Simulation summary

According to r2SCAN+rVV10, monoclinic AuCl$_4$Tl in C2/c has a rigidity modulus of 6 GPa and an elastic modulus (E) of 17 GPa. At the r2SCAN+rVV10 level, hexagonal Ga$_3$Sb$_3$Ti$_{10}$ in P$\bar{6}$2m shows a rigidity modulus of 65 GPa and an elastic modulus (E) of 166 GPa. According to r2SCAN, orthorhombic N$_2$Nb$_3$ in Immm has a rigidity modulus of 118 GPa and an elastic modulus (E) of 310 GPa. At the LDA level, cubic AgLa in Pm$\bar{3}$m shows a rigidity modulus of 14 GPa and an elastic modulus (E) of 39 GPa. At the r2SCAN+rVV10 level, monoclinic BaC$_2$O$_2$N$_4$·3H$_2$O in P2$_1$/c shows a rigidity modulus of 12 GPa and an elastic modulus (E) of 32 GPa. At the r2SCAN+rVV10 level, hexagonal Ge$_3$Sb$_3$Sc$_{10}$ in P$\bar{6}$2m shows a rigidity modulus of 60 GPa and an elastic modulus (E) of 146 GPa. According to r2SCAN, tetragonal Co$_{14}$Ni in P4$_2$/mnm has a rigidity modulus of 68 GPa and an elastic modulus (E) of 183 GPa. At the r2SCAN level, orthorhombic As$_4$Au$_2$Sr in Fddd shows a rigidity modulus of 12 GPa and an elastic modulus (E) of 32 GPa. At the r2SCAN+rVV10 level, orthorhombic GeLi$_2$Te$_3$ in Cmc2$_1$ shows a rigidity modulus of 9 GPa and an elastic modulus (E) of 24 GPa. According to r2SCAN+rVV10, Sr2Rh3Zn in R-3m has a rigidity modulus of 39 GPa and an elastic modulus (E) of 104 GPa. At the r2SCAN level, Ti4InC2 in Cmcm shows a rigidity modulus of 104 GPa and an elastic modulus (E) of 257 GPa. According to r2SCAN, rhombohedral Ag$_2$La$_2$Pd$_{15}$ in R$\bar{3}$m has a rigidity modulus of 39 GPa and an elastic modulus (E) of 107 GPa. According to r2SCAN, Ti2Si in P-62m has a rigidity modulus of 89 GPa and an elastic modulus (E) of 222 GPa. According to r2SCAN, orthorhombic Cu$_6$In$_6$Sm in Immm has a rigidity modulus of 55 GPa and an elastic modulus (E) of 139 GPa. According to r2SCAN, tetragonal Co$_5$Ga$_2$Mn in I4/mmm has a rigidity modulus of 97 GPa and an elastic modulus (E) of 248 GPa. According to r2SCAN, Cd5TeS4 in I-4 has a rigidity modulus of 16 GPa and an elastic modulus (E) of 45 GPa.